DFT results

With B3LYP-D4/C-PCM with 12 explicit outer waters, we obtain for [Pt(NO3)(OH)3(H2O)2] in aqueous solution (octahedral, singlet, ligand bound by 1 O; ligand, in any protonation state: nitrate) an average Pt–O(ligand) bond length of 2.081 Å, a d_avg(Pt–OH) of 1.981 Å, an average Pt–O distance to the coordinated water molecules of 2.056 Å, a nHB donated to outer-shell waters of 6 and a number of hydrogen bonds accepted from outer-sphere water molecules of 7.